KMgPO<sub>4</sub> in P6<sub>3</sub>, (11-20)-oriented surface; GGA-PBEsol; surface energy per unit area: 0.7 J/m^2